Relaxed structures from a DFT study of O on Si's site at the double Shockley stacking fault (6,2) on (0001) in SiC (P63mc); 4H polytype

They can include metastable forms, forms that only their symmetry keeps from distorting, and reference structures, such as a clean host or a free molecule. Many lattices were held, and may come from another functional. Learned potentials proposed many of the starting structures, and made any amorphous part.

A periodic cell with the fault and a point defect at one site (144 C, 1 O and 143 Si atoms), relaxed in r2SCAN:
288
Lattice="9.2277 -5.3276 0 0 10.6552 0 -1.538 0.8879 30.1994" pbc="T T T"
Si 4.615 -2.665 0.007
Si 7.691 -2.665 0.007
Si 0.001 -0.001 0.006
Si 3.077 -0.001 0.006
Si 6.153 -0.001 0.006
Si 1.539 2.663 0.006
Si 4.615 2.663 0.007
Si 7.691 2.663 0.007
Si 0.001 5.326 0.007
Si 3.077 5.326 0.006
Si 6.153 5.327 0.007
Si 1.539 7.99 0.006
C 4.615 -2.665 1.893
C 7.691 -2.665 1.893
C 0.001 -0.001 1.893
C 3.077 -0.001 1.892
C 6.153 -0.001 1.893
C 1.539 2.662 1.893
C 4.615 2.663 1.893
C 7.691 2.662 1.893
C 0.001 5.326 1.893
C 3.077 5.326 1.892
C 6.153 5.326 1.893
C 1.539 7.99 1.893
Si 7.691 -4.441 2.524
Si 3.077 -1.777 2.523
Si 6.153 -1.777 2.524
Si 1.539 0.887 2.523
Si 4.615 0.887 2.523
Si 7.691 0.886 2.523
Si 0.001 3.55 2.524
Si 3.077 3.551 2.524
Si 6.153 3.55 2.523
Si 1.539 6.214 2.523
Si 4.615 6.214 2.523
Si 0.001 8.878 2.523
C 7.69 -4.441 4.416
C 3.077 -1.777 4.416
C 6.152 -1.777 4.416
C 1.539 0.887 4.416
C 4.615 0.887 4.416
C 7.69 0.886 4.416
C 0.001 3.55 4.416
C 3.077 3.551 4.416
C 6.152 3.55 4.416
C 1.539 6.214 4.416
C 4.614 6.214 4.416
C 0.001 8.878 4.415
Si 4.614 -2.665 5.04
Si 7.69 -2.665 5.04
Si 3.077 -0.001 5.039
Si 6.152 -0.001 5.04
Si 1.539 2.663 5.04
Si 4.614 2.663 5.04
Si 7.69 2.662 5.038
Si 0 5.326 5.04
Si 3.077 5.326 5.04
Si 6.152 5.327 5.039
Si 1.539 7.989 5.039
Si 0.001 10.654 5.038
C 4.614 -2.665 6.927
C 7.689 -2.664 6.925
C 3.077 -0.001 6.925
C 6.151 -0.001 6.927
C 1.538 2.663 6.925
C 4.614 2.663 6.927
C 7.689 2.662 6.924
C 0 5.327 6.926
C 3.076 5.327 6.927
C 6.151 5.327 6.925
C 1.539 7.989 6.924
C 0 10.654 6.924
Si 6.152 -3.553 7.557
Si 4.614 -0.889 7.558
Si 7.689 -0.888 7.558
Si 0 1.775 7.554
Si 3.076 1.775 7.557
Si 6.151 1.774 7.558
Si 1.538 4.439 7.558
Si 4.614 4.439 7.558
Si 7.688 4.437 7.552
Si 0 7.104 7.555
Si 3.076 7.102 7.558
Si 1.54 9.765 7.552
C -0.001 1.774 9.445
C 7.686 4.436 9.442
C -0.001 7.106 9.446
C 1.54 9.764 9.442
C 6.152 -3.552 9.45
C 4.613 -0.889 9.452
C 7.688 -0.887 9.451
C 3.075 1.775 9.45
C 6.15 1.774 9.451
C 1.538 4.441 9.451
C 4.614 4.439 9.452
C 3.077 7.102 9.451
Si 4.614 -2.665 10.078
Si 7.69 -2.664 10.072
Si 3.073 -0.001 10.072
Si 6.149 -0.001 10.079
Si 1.536 2.664 10.072
Si 4.612 2.663 10.078
Si 7.688 2.662 10.073
Si -0.001 5.332 10.071
Si 3.077 5.327 10.079
Si 6.153 5.327 10.072
Si 1.539 7.99 10.073
Si -0.001 10.648 10.053
C -0.001 10.638 11.929
C 4.615 -2.664 11.966
C 7.693 -2.666 11.959
C 3.068 -0.001 11.963
C 6.145 -0.001 11.969
C 1.533 2.662 11.959
C 4.611 2.664 11.966
C 7.686 2.661 11.96
C -0.001 5.338 11.953
C 3.081 5.327 11.969
C 6.158 5.327 11.963
C 1.54 7.988 11.96
Si 7.714 -4.446 12.555
Si 6.155 -1.778 12.594
Si 1.512 0.881 12.555
Si 4.601 0.888 12.594
Si 7.686 0.886 12.594
Si 3.071 3.55 12.593
Si -0.001 3.553 12.585
Si 6.152 3.551 12.59
Si 1.54 6.213 12.594
Si 4.625 6.216 12.594
Si -0.001 8.868 12.583
Si 3.074 8.878 12.59
C 7.812 -4.489 14.441
C 1.415 0.839 14.441
C -0.001 3.749 14.415
C 3.075 -1.771 14.478
C 6.159 -1.775 14.482
C 4.558 0.889 14.481
C 7.667 0.897 14.482
C 3.068 3.553 14.482
C 6.151 3.557 14.478
C 1.559 6.224 14.482
C 4.668 6.217 14.482
C -0.001 8.845 14.473
O -0.002 1.465 14.878
Si 6.236 -3.541 15.117
Si 4.608 -0.889 15.111
Si 7.683 -0.886 15.121
Si 2.99 1.787 15.117
Si 6.123 1.78 15.111
Si 1.544 4.442 15.121
Si 4.619 4.439 15.111
Si 7.713 4.405 15.112
Si -0.001 7.083 15.108
Si 3.104 7.107 15.111
Si 1.514 9.733 15.113
C 6.167 -3.551 16.996
C 4.611 -0.886 16.995
C 7.683 -0.882 17.003
C 3.06 1.776 16.996
C 6.142 1.777 16.996
C 1.544 4.446 17.004
C 4.616 4.441 16.995
C 7.694 4.433 16.993
C 0 7.097 16.995
C 3.085 7.104 16.996
C 1.533 9.76 16.993
C 0 1.78 17.209
Si 4.621 -2.663 17.62
Si 7.69 -2.653 17.631
Si 3.068 -0.001 17.621
Si 6.147 0.002 17.627
Si 1.537 2.675 17.631
Si 4.606 2.665 17.62
Si 7.688 2.658 17.622
Si 0 5.325 17.627
Si 3.08 5.33 17.627
Si 6.159 5.326 17.621
Si 1.539 7.986 17.622
Si 0 10.65 17.627
C 4.616 -2.663 19.509
C 7.683 -2.656 19.53
C 3.073 0 19.508
C 6.148 0.002 19.513
C 1.545 2.671 19.53
C 4.612 2.665 19.509
C 7.689 2.66 19.51
C 0 5.327 19.514
C 3.08 5.33 19.514
C 6.155 5.328 19.508
C 1.539 7.988 19.51
C 0 10.644 19.525
Si 7.692 -4.439 20.139
Si 3.076 -1.776 20.134
Si 6.148 -1.772 20.145
Si 1.536 0.889 20.139
Si 4.61 0.889 20.137
Si 7.689 0.886 20.138
Si 0 3.552 20.144
Si 3.081 3.556 20.145
Si 6.152 3.551 20.134
Si 1.539 6.214 20.138
Si 4.618 6.217 20.137
Si 0 8.873 20.142
C 7.69 -4.44 22.027
C 3.076 -1.776 22.022
C 6.149 -1.774 22.03
C 1.539 0.887 22.027
C 4.613 0.889 22.024
C 7.69 0.887 22.025
C 0.001 3.553 22.03
C 3.08 3.554 22.031
C 6.153 3.551 22.022
C 1.539 6.215 22.025
C 4.616 6.216 22.024
C 0.001 8.875 22.028
Si 6.153 -3.551 22.657
Si 1.538 -0.889 22.656
Si 4.612 -0.887 22.657
Si 7.689 -0.888 22.658
Si 0.001 1.776 22.657
Si 3.076 1.777 22.657
Si 6.152 1.776 22.655
Si 1.539 4.44 22.658
Si 4.617 4.441 22.657
Si 7.691 4.439 22.656
Si 0.001 7.101 22.658
Si 3.077 7.103 22.655
C 6.153 -3.552 24.549
C 1.539 -0.889 24.548
C 4.613 -0.888 24.55
C 0.001 1.775 24.549
C 3.077 1.776 24.549
C 6.152 1.775 24.548
C 4.616 4.44 24.549
C 7.691 4.439 24.548
C 0.001 7.102 24.55
C 3.077 7.103 24.548
C 7.69 -0.888 24.55
C 1.539 4.439 24.55
Si 7.691 -4.44 25.172
Si 3.076 -1.777 25.173
Si 6.152 -1.776 25.173
Si 1.539 0.887 25.172
Si 4.614 0.888 25.173
Si 7.69 0.887 25.173
Si 0.001 3.551 25.173
Si 3.077 3.552 25.173
Si 6.153 3.551 25.173
Si 1.539 6.215 25.173
Si 4.615 6.216 25.173
Si 0.001 8.878 25.172
C 7.691 -4.441 27.059
C 3.077 -1.777 27.059
C 6.153 -1.777 27.059
C 1.539 0.887 27.059
C 4.615 0.887 27.059
C 7.691 0.887 27.059
C 0.001 3.551 27.059
C 3.077 3.551 27.059
C 6.153 3.551 27.059
C 1.539 6.215 27.059
C 4.615 6.215 27.059
C 0.001 8.878 27.059
Si 4.615 -2.665 27.69
Si 7.691 -2.665 27.69
Si 0.001 -0.001 27.69
Si 3.077 -0.001 27.69
Si 6.153 -0.001 27.69
Si 1.539 2.663 27.69
Si 4.615 2.663 27.69
Si 7.691 2.663 27.69
Si 0.001 5.327 27.69
Si 3.077 5.327 27.69
Si 6.153 5.327 27.69
Si 1.539 7.99 27.69
C 4.615 -2.665 29.582
C 7.691 -2.665 29.582
C 0.001 -0.001 29.582
C 3.077 -0.001 29.582
C 6.153 -0.001 29.582
C 1.539 2.663 29.582
C 4.615 2.663 29.582
C 7.691 2.663 29.582
C 0.001 5.327 29.582
C 3.077 5.327 29.582
C 6.153 5.327 29.582
C 1.539 7.99 29.582

A periodic cell with the fault and a point defect at one site (144 C, 1 O and 143 Si atoms), relaxed in r2SCAN:
288
Lattice="9.2277 -5.3276 0 0 10.6552 0 -1.538 0.8879 30.1994" pbc="T T T"
Si 4.616 -2.663 0.005
Si 7.691 -2.663 0.005
Si 0.002 0.001 0.006
Si 3.078 0.001 0.006
Si 6.153 0.001 0.006
Si 1.54 2.664 0.006
Si 4.616 2.664 0.006
Si 7.692 2.664 0.005
Si 0.002 5.328 0.005
Si 3.078 5.328 0.006
Si 6.154 5.328 0.005
Si 1.54 7.992 0.005
C 4.616 -2.664 1.892
C 7.692 -2.664 1.892
C 0.002 0 1.892
C 3.078 0 1.892
C 6.154 0 1.892
C 1.54 2.664 1.892
C 4.615 2.664 1.892
C 7.692 2.664 1.892
C 0.002 5.328 1.892
C 3.078 5.328 1.892
C 6.154 5.328 1.892
C 1.54 7.991 1.892
Si 7.691 -4.44 2.525
Si 3.077 -1.776 2.524
Si 6.153 -1.776 2.524
Si 1.54 0.888 2.524
Si 4.615 0.888 2.525
Si 7.691 0.888 2.524
Si 0.002 3.552 2.524
Si 3.077 3.552 2.525
Si 6.153 3.552 2.524
Si 1.54 6.216 2.525
Si 4.616 6.216 2.524
Si 0.002 8.879 2.524
C 7.691 -4.44 4.417
C 3.077 -1.776 4.417
C 6.153 -1.776 4.417
C 1.539 0.888 4.417
C 4.615 0.887 4.417
C 7.691 0.888 4.417
C 0.001 3.551 4.417
C 3.077 3.551 4.417
C 6.153 3.551 4.417
C 1.539 6.215 4.417
C 4.615 6.215 4.417
C 0.001 8.879 4.417
Si 4.615 -2.664 5.043
Si 7.691 -2.664 5.042
Si 0.001 0 5.042
Si 3.077 -0.001 5.042
Si 6.153 0 5.043
Si 1.539 2.663 5.042
Si 4.615 2.663 5.042
Si 7.691 2.663 5.042
Si 0.001 5.327 5.043
Si 3.077 5.327 5.042
Si 6.153 5.327 5.042
Si 1.539 7.991 5.043
C 4.614 -2.665 6.929
C 7.69 -2.665 6.929
C 0.001 -0.001 6.929
C 3.076 -0.001 6.929
C 6.152 -0.001 6.929
C 1.538 2.663 6.929
C 4.614 2.663 6.929
C 7.69 2.663 6.929
C 0 5.327 6.929
C 3.076 5.327 6.929
C 6.152 5.327 6.929
C 1.538 7.99 6.929
Si 6.152 -3.553 7.561
Si 1.538 -0.889 7.561
Si 4.614 -0.889 7.561
Si 7.69 -0.889 7.561
Si 0 1.775 7.561
Si 3.076 1.775 7.561
Si 6.152 1.775 7.561
Si 1.538 4.439 7.561
Si 4.614 4.439 7.561
Si 7.69 4.439 7.561
Si 0 7.103 7.561
Si 3.076 7.103 7.562
C 4.614 -0.89 9.454
C 7.689 -0.889 9.454
C 0 1.774 9.453
C 3.075 1.774 9.453
C 6.151 1.774 9.454
C 1.538 4.438 9.454
C 4.613 4.438 9.453
C 7.69 4.438 9.453
C 0 7.102 9.454
C 3.076 7.102 9.454
C 6.152 7.102 9.454
C 1.538 9.765 9.454
Si 7.69 -2.665 10.079
Si 3.075 -0.002 10.079
Si 6.151 -0.001 10.08
Si 1.538 2.662 10.079
Si 4.613 2.662 10.079
Si 7.689 2.662 10.08
Si 0 5.326 10.08
Si 3.075 5.326 10.08
Si 6.151 5.326 10.079
Si 1.538 7.989 10.08
Si 4.614 7.99 10.08
Si 0 10.653 10.079
C 7.689 -2.666 11.966
C 3.075 -0.002 11.966
C 6.151 -0.002 11.967
C 1.537 2.661 11.966
C 4.613 2.662 11.966
C 7.689 2.662 11.967
C -0.001 5.325 11.967
C 3.075 5.325 11.967
C 6.151 5.325 11.966
C 1.537 7.988 11.968
C 4.613 7.989 11.967
C 0 10.653 11.966
Si 6.151 -1.778 12.595
Si 1.537 0.886 12.594
Si 4.611 0.887 12.594
Si 7.689 0.886 12.595
Si 0 3.549 12.594
Si 3.075 3.549 12.594
Si 6.151 3.55 12.594
Si 1.537 6.21 12.596
Si 4.613 6.213 12.594
Si 7.69 6.214 12.592
Si -0.001 8.877 12.595
Si 3.075 8.877 12.595
C 6.151 -1.778 14.482
C 1.537 0.885 14.48
C 4.61 0.887 14.484
C 7.688 0.886 14.482
C -0.001 3.549 14.481
C 3.075 3.549 14.482
C 6.151 3.55 14.481
C 1.537 6.208 14.488
C 4.613 6.213 14.482
C 7.689 6.213 14.48
C 0 8.876 14.482
C 3.075 8.876 14.482
Si 4.612 -0.889 15.11
Si 7.689 -0.89 15.11
Si 0.013 1.781 15.111
Si 3.057 1.783 15.115
Si 6.149 1.775 15.11
Si 1.537 4.413 15.118
Si 4.614 4.438 15.11
Si 7.69 4.438 15.109
Si -0.001 7.099 15.11
Si 3.075 7.099 15.11
Si 6.153 7.102 15.109
Si 1.537 9.765 15.109
C 4.615 -0.894 16.996
C 7.684 -0.886 16.998
C -0.13 1.7 16.957
C 3.194 1.708 16.969
C 6.158 1.776 16.996
C 4.62 4.442 16.998
C 7.688 4.431 16.995
C 1.539 4.565 16.979
C -0.003 7.104 16.996
C 3.079 7.105 16.996
C 6.144 7.104 16.996
C 1.538 9.759 16.997
Si 4.614 -2.665 17.623
Si 7.684 -2.654 17.626
Si 3.068 -0.012 17.629
Si 6.147 0.002 17.62
Si 4.621 2.675 17.63
Si 7.69 2.662 17.622
Si -0.015 5.325 17.631
Si 3.092 5.326 17.632
Si 6.158 5.33 17.62
Si 1.538 7.985 17.621
Si 0.007 10.644 17.626
O 1.556 2.688 17.939
C 4.616 -2.662 19.511
C 7.688 -2.661 19.509
C 3.078 -0.004 19.509
C 6.151 0.002 19.509
C 1.547 2.675 19.463
C 4.622 2.667 19.511
C 7.692 2.665 19.511
C -0.003 5.333 19.511
C 3.084 5.333 19.512
C 6.157 5.33 19.509
C 1.54 7.989 19.509
C 0.002 10.653 19.508
Si 7.694 -4.437 20.133
Si 6.151 -1.772 20.135
Si 1.541 0.88 20.113
Si 4.615 0.89 20.134
Si 7.687 0.891 20.137
Si -0.008 3.56 20.117
Si 3.093 3.562 20.122
Si 6.158 3.556 20.136
Si 1.54 6.216 20.134
Si 4.621 6.219 20.137
Si 0.003 8.878 20.135
Si 3.077 8.877 20.136
C 7.693 -4.438 22.019
C 3.078 -1.775 22.021
C 6.154 -1.774 22.021
C 1.541 0.898 22.005
C 4.616 0.89 22.02
C 7.692 0.89 22.022
C 0.008 3.55 22.008
C 3.075 3.551 22.011
C 6.155 3.554 22.022
C 1.54 6.217 22.02
C 4.617 6.217 22.022
C 0.003 8.881 22.021
Si 1.541 -0.884 22.646
Si 7.694 -0.887 22.647
Si 0.003 1.778 22.646
Si 3.078 1.778 22.646
Si 1.541 4.441 22.647
Si 4.616 4.441 22.649
Si 6.155 -3.55 22.652
Si 4.616 -0.886 22.652
Si 6.154 1.777 22.652
Si 7.693 4.442 22.652
Si 0.003 7.105 22.652
Si 3.078 7.105 22.652
C 6.155 -3.551 24.544
C 1.54 -0.884 24.54
C 4.617 -0.886 24.544
C 7.694 -0.888 24.541
C 0.003 1.778 24.54
C 3.078 1.777 24.54
C 6.154 1.777 24.544
C 1.54 4.441 24.541
C 4.615 4.44 24.542
C 7.692 4.441 24.544
C 0.003 7.105 24.544
C 3.078 7.105 24.544
Si 7.693 -4.438 25.168
Si 3.078 -1.774 25.167
Si 6.155 -1.775 25.168
Si 1.54 0.89 25.167
Si 4.616 0.89 25.168
Si 7.693 0.889 25.168
Si 0.003 3.553 25.167
Si 3.078 3.553 25.168
Si 6.154 3.553 25.168
Si 1.54 6.217 25.168
Si 4.616 6.217 25.168
Si 0.003 8.882 25.168
C 7.692 -4.438 27.054
C 3.077 -1.775 27.054
C 6.154 -1.775 27.054
C 1.54 0.889 27.054
C 4.615 0.889 27.054
C 7.692 0.888 27.054
C 0.002 3.553 27.054
C 3.078 3.553 27.054
C 6.154 3.553 27.054
C 1.54 6.216 27.055
C 4.616 6.216 27.054
C 0.003 8.881 27.054
Si 4.616 -2.663 27.686
Si 7.692 -2.663 27.687
Si 0.002 0.001 27.687
Si 3.078 0.001 27.687
Si 6.154 0.001 27.687
Si 1.54 2.665 27.687
Si 4.616 2.665 27.687
Si 7.692 2.665 27.686
Si 0.002 5.328 27.687
Si 3.078 5.328 27.687
Si 6.154 5.329 27.687
Si 1.54 7.992 27.687
C 4.616 -2.663 29.579
C 7.692 -2.663 29.579
C 0.002 0.001 29.579
C 3.078 0.001 29.579
C 6.154 0.001 29.579
C 1.54 2.664 29.579
C 4.616 2.665 29.58
C 7.692 2.664 29.579
C 0.002 5.328 29.579
C 3.078 5.328 29.579
C 6.154 5.328 29.579
C 1.54 7.992 29.579

A periodic cell with the fault and a point defect at one site (144 C, 1 O and 143 Si atoms), relaxed in r2SCAN:
288
Lattice="9.2277 -5.3276 0 0 10.6552 0 -1.538 0.8879 30.1994" pbc="T T T"
Si 4.615 -2.663 0.011
Si 7.691 -2.664 0.011
Si 0.001 0 0.011
Si 3.077 0 0.01
Si 6.153 0 0.01
Si 1.539 2.664 0.01
Si 4.615 2.664 0.01
Si 7.691 2.664 0.011
Si 0.001 5.328 0.011
Si 3.077 5.328 0.01
Si 6.153 5.328 0.011
Si 1.539 7.992 0.011
C 4.615 -2.663 1.897
C 7.691 -2.663 1.897
C 0.001 0 1.897
C 3.077 0 1.896
C 6.153 0 1.896
C 1.539 2.664 1.896
C 4.615 2.664 1.897
C 7.691 2.664 1.897
C 0.001 5.328 1.897
C 3.077 5.328 1.897
C 6.153 5.328 1.897
C 1.539 7.992 1.897
Si 7.691 -4.439 2.528
Si 3.077 -1.775 2.528
Si 6.153 -1.776 2.528
Si 1.539 0.888 2.527
Si 4.615 0.888 2.527
Si 7.691 0.888 2.528
Si 0.001 3.552 2.528
Si 3.077 3.552 2.528
Si 6.153 3.552 2.528
Si 1.539 6.216 2.528
Si 4.615 6.216 2.528
Si 0.001 8.88 2.528
C 7.69 -4.439 4.42
C 3.076 -1.776 4.42
C 6.152 -1.775 4.42
C 1.539 0.888 4.42
C 4.615 0.888 4.42
C 7.69 0.888 4.42
C 0 3.552 4.42
C 3.076 3.552 4.42
C 6.152 3.552 4.42
C 1.539 6.216 4.42
C 4.614 6.216 4.42
C 0 8.88 4.42
Si 4.614 -2.664 5.044
Si 7.69 -2.663 5.044
Si 0 0 5.043
Si 3.077 0 5.043
Si 6.152 0 5.044
Si 1.538 2.664 5.044
Si 4.614 2.664 5.044
Si 7.69 2.664 5.044
Si 0 5.328 5.044
Si 3.076 5.328 5.044
Si 6.152 5.328 5.044
Si 1.538 7.992 5.043
C 4.614 -2.664 6.93
C 7.689 -2.663 6.93
C -0.001 0.001 6.929
C 3.076 0 6.929
C 6.152 0.001 6.93
C 1.538 2.665 6.93
C 4.614 2.665 6.93
C 7.689 2.664 6.929
C 0 5.328 6.93
C 3.076 5.328 6.93
C 6.151 5.328 6.93
C 1.538 7.992 6.929
Si 6.152 -3.551 7.561
Si 1.538 -0.887 7.559
Si 4.614 -0.888 7.56
Si 7.689 -0.887 7.561
Si -0.001 1.777 7.56
Si 3.076 1.777 7.56
Si 6.152 1.776 7.561
Si 1.538 4.441 7.561
Si 4.614 4.44 7.561
Si 7.689 4.44 7.56
Si 0 7.104 7.561
Si 3.076 7.104 7.561
C 1.537 -0.887 9.45
C 6.152 -3.552 9.454
C 4.615 -0.889 9.452
C 7.689 -0.887 9.454
C -0.001 1.776 9.452
C 3.076 1.776 9.452
C 6.151 1.776 9.454
C 1.537 4.442 9.453
C 4.613 4.441 9.454
C 7.688 4.439 9.452
C -0.001 7.105 9.453
C 3.076 7.105 9.453
Si 4.614 -2.664 10.079
Si 7.689 -2.663 10.078
Si 3.077 -0.001 10.072
Si 6.151 0 10.079
Si 1.537 2.665 10.074
Si 4.613 2.664 10.078
Si 7.688 2.664 10.078
Si -0.001 5.329 10.078
Si 3.076 5.329 10.078
Si 6.151 5.328 10.079
Si 1.538 7.994 10.075
Si -0.002 10.654 10.072
C 4.615 -2.665 11.966
C 7.69 -2.663 11.965
C 3.078 -0.002 11.956
C 6.151 0 11.967
C 1.537 2.663 11.96
C 4.613 2.665 11.965
C 7.688 2.663 11.966
C -0.001 5.33 11.966
C 3.076 5.33 11.966
C 6.152 5.328 11.967
C 1.538 7.995 11.96
C -0.003 10.653 11.957
Si 7.691 -4.439 12.589
Si 3.077 -1.776 12.589
Si 6.152 -1.776 12.595
Si 1.538 0.882 12.57
Si 4.612 0.888 12.589
Si 7.688 0.888 12.596
Si 0.001 3.553 12.589
Si 3.074 3.553 12.588
Si 6.151 3.552 12.595
Si 1.538 6.221 12.588
Si 4.615 6.216 12.596
Si -0.001 8.879 12.589
C 1.538 0.872 14.446
C 7.697 -4.439 14.481
C 3.079 -1.778 14.477
C 6.154 -1.775 14.483
C 4.606 0.888 14.481
C 7.684 0.888 14.486
C 0.004 3.551 14.476
C 3.072 3.551 14.476
C 6.15 3.553 14.483
C 1.538 6.227 14.47
C 4.619 6.216 14.486
C -0.003 8.878 14.477
Si 6.164 -3.55 15.111
Si 4.613 -0.888 15.107
Si 7.694 -0.889 15.111
Si 0.025 1.77 15.073
Si 3.051 1.77 15.073
Si 6.14 1.777 15.111
Si 1.538 4.442 15.102
Si 4.61 4.439 15.11
Si 7.691 4.44 15.107
Si -0.004 7.102 15.11
Si 3.079 7.102 15.11
Si 1.538 9.757 15.1
C 1.538 4.638 16.931
C 6.207 -3.55 16.999
C 4.614 -0.883 16.995
C 7.697 -0.886 16.999
C 0.122 1.727 16.958
C 2.954 1.727 16.958
C 6.097 1.778 16.999
C 4.607 4.441 16.999
C 7.69 4.445 16.995
C -0.021 7.113 16.999
C 3.098 7.113 16.999
C 1.538 9.734 16.99
O 1.537 2.353 17.398
Si 4.643 -2.66 17.628
Si 7.775 -2.652 17.634
Si 3.053 -0.034 17.629
Si 6.147 0 17.628
Si 4.529 2.676 17.634
Si 7.661 2.668 17.628
Si -0.006 5.331 17.638
Si 3.082 5.331 17.638
Si 6.158 5.328 17.628
Si 1.538 7.972 17.625
Si 0.023 10.621 17.63
C 4.623 -2.662 19.513
C 7.706 -2.663 19.513
C 3.072 -0.006 19.51
C 6.15 0.002 19.513
C 4.599 2.665 19.513
C 7.681 2.665 19.513
C -0.006 5.335 19.52
C 3.082 5.335 19.521
C 6.155 5.33 19.513
C 1.539 7.986 19.512
C 0.005 10.649 19.511
C 1.539 2.668 19.725
Si 7.697 -4.44 20.138
Si 6.16 -1.775 20.137
Si 1.539 0.883 20.143
Si 4.607 0.887 20.137
Si 7.686 0.891 20.143
Si 0.001 3.563 20.147
Si 3.076 3.563 20.147
Si 6.145 3.553 20.136
Si 1.538 6.214 20.144
Si 4.619 6.219 20.143
Si 0 8.874 20.139
Si 3.078 8.874 20.139
C 7.694 -4.439 22.024
C 6.155 -1.774 22.025
C 1.539 0.878 22.041
C 4.612 0.889 22.024
C 7.687 0.891 22.029
C -0.006 3.56 22.045
C 3.084 3.56 22.045
C 6.151 3.553 22.024
C 1.539 6.216 22.03
C 4.619 6.218 22.029
C 0 8.877 22.026
C 3.078 8.877 22.025
Si 6.156 -3.55 22.658
Si 4.614 -0.888 22.656
Si 7.686 -0.883 22.666
Si 0.003 1.778 22.66
Si 3.075 1.778 22.66
Si 6.15 1.778 22.658
Si 1.539 4.441 22.665
Si 4.619 4.445 22.666
Si 7.691 4.44 22.656
Si 0 7.103 22.66
Si 3.078 7.103 22.66
Si 1.539 9.761 22.663
C 4.614 -0.887 24.55
C 7.691 4.44 24.55
C 6.154 -3.55 24.551
C 7.688 -0.885 24.557
C 0.001 1.777 24.553
C 3.077 1.777 24.553
C 6.151 1.778 24.551
C 1.539 4.441 24.556
C 4.618 4.443 24.557
C 0 7.104 24.552
C 3.078 7.103 24.552
C 1.539 9.764 24.555
Si 7.692 -4.439 25.176
Si 3.078 -1.776 25.177
Si 6.152 -1.775 25.177
Si 1.539 0.887 25.176
Si 4.615 0.889 25.176
Si 7.689 0.89 25.178
Si 0 3.553 25.177
Si 3.078 3.553 25.177
Si 6.154 3.553 25.177
Si 1.539 6.216 25.177
Si 4.617 6.218 25.178
Si 0.001 8.879 25.177
C 7.691 -4.439 27.062
C 3.078 -1.776 27.063
C 6.152 -1.776 27.063
C 1.539 0.888 27.062
C 4.616 0.888 27.062
C 7.691 0.889 27.064
C 0.001 3.552 27.063
C 3.078 3.552 27.063
C 6.154 3.552 27.063
C 1.54 6.217 27.063
C 4.616 6.217 27.064
C 0.001 8.88 27.063
Si 4.615 -2.663 27.695
Si 7.691 -2.664 27.693
Si 0.001 0 27.693
Si 3.078 0 27.693
Si 6.153 0 27.694
Si 1.54 2.664 27.693
Si 4.616 2.664 27.694
Si 7.691 2.664 27.695
Si 0.001 5.328 27.694
Si 3.078 5.328 27.694
Si 6.154 5.328 27.694
Si 1.54 7.992 27.694
C 4.615 -2.664 29.587
C 7.691 -2.664 29.586
C 0.001 0 29.586
C 3.077 0 29.586
C 6.153 0 29.586
C 1.539 2.664 29.586
C 4.615 2.664 29.586
C 7.691 2.664 29.587
C 0.001 5.328 29.586
C 3.077 5.328 29.586
C 6.153 5.328 29.586
C 1.539 7.992 29.586
